| crystal | space group | case | theory | remark | work function [eV] |
|---|---|---|---|---|---|
| tetragonal CuAuNi2 | I-4m2, tetragonal | (100)-oriented surface, thickness t = 7.3 Å | HSE06 | doubtful | 4.26 |
| Zr2Ti2CN3 | R3m | (11-20) surface, 6.3 Å film | WC | - | 2.87 |
| tetragonal CuHf4P | P4/mcc, tetragonal | (101)-oriented surface, thickness t = 4.0 Å | r2SCAN | - | 3.66 |
| tetragonal MoZrN | P4/nmm, tetragonal | (100)-oriented surface, thickness t = 6.4 Å | PBEsol | - | 3.39 |